Computed values

Q: What does AMSET without the carriers' screening of phonons (r²SCAN's bands fitted to HSE06's, with spin-orbit coupling) give for Th3P4 (space group I-43d) (temperature: 600, bands: hse06, carriers: electrons, doping: 19)?
A: The AMSET thermopower at n = 10¹⁹ cm⁻³ and T = 600 K is -292 μV/K, the n-type PF_max at 600 K calculated with AMSET is 21.4 μW/(cm K²), the maximum n-type power factor along the best axis at 600 K (AMSET) is 21.4 μW/(cm K²), the ratio of the maximum n-type power factor along the best axis to the worst-axis power factor at the same carrier concentration (AMSET, 600 K) is 1.0 and the maximum n-type thermoelectric figure of merit at 600 K for an assumed κL is 0.69.

Task: estimate the r²SCAN+U result for Ra2U2O7 (space group Cmcm).
Answer: calculated energy band gap 1.74 eV

Q: What does r²SCAN give for CuTa3O8 (space group P-62m)?
A: The G-modulus is 60 GPa and the Young's modulus of elasticity is 167 GPa.

Q: What does r²SCAN give for TiAg2C (space group I4/mmm)?
A: The cell volume per atom is 14.1 A^3/atom.